Simulation summary

Compound; Space group; Case; Theory; Remark; On-current of the n-type transistor [μA/μm]; Subthreshold swing of the n-type transistor [mV per decade]; Drain-induced barrier lowering of the n-type transistor [mV/V]
Sc2CI2; R-3m; carriers: electrons, level: amset-hse06, length: 12, thickness: 3, oxide: 0.7, gates: 2, supply: 0.6, off: -8, mobility: 40; a transistor's simulation (drift-diffusion, with an input set by hand); "with a chosen input; with a gap too narrow to bar tunnelling"; 376; 77; 102